Calculated properties

Calculations on Mo<sub>2</sub>PtAg (Pmm2) with PET-OMAD-S (machine-learned potential) yield a B<sub>0</sub> of 242 GPa. With DFT (LDA), we obtain for Mo<sub>2</sub>SeTe<sub>3</sub> (P-6m2) (remark: doubtful: it includes the strain energy of another functional's geometry) an enthalpy of formation of -0.38 eV atom⁻¹. Calculations on Sr<sub>2</sub>ZrTiO<sub>6</sub> (Pmm2) with MACE-MPA-0+D3(BJ) (machine-learned potential) yield an enthalpy of formation of -3.39 eV atom⁻¹. Calculations on Al<sub>2</sub>B<sub>4</sub>N<sub>5</sub>Sb (Amm2) with PET-MAD-S 1.6+D3(BJ) (machine-learned potential) yield a frequency of the lowest Γ-point optical mode (negative values denote imaginary frequencies) of -217.5 cm⁻¹. With DFT (PBE), we obtain for a nanosheet of WMoS<sub>4</sub> (biaxial strain ε<sub>∥</sub> = +0.5%) an average nearest-neighbor distance ⟨d<sub>NN</sub>⟩ of 2.417 Å, a geometric thickness (center to center of the outermost atoms) of 3.124 Å, a minimum first-shell distance around S of 2.415 Å and a maximum first-shell S–neighbour separation r<sub>max</sub> of 2.424 Å. Calculations on V<sub>4</sub>SeTe<sub>7</sub> (P3m1) with DFT (LDA) yield a calculated band gap E<sub>g</sub> of 0.00 eV. With DFT (PBEsol), we obtain for Na2LiS3 (Amm2) (+2% biaxial strain in the (001) plane, other dimensions held) an average electron effective mass of 0.35 mₑ. With DFT (r2SCAN), we obtain for tetragonal titanium hydride (+1.6% (001) biaxial strain, out-of-plane dimension fixed) (remark: without LO-TO splitting) a highest-frequency Γ mode without LO–TO splitting of 1377 cm⁻¹.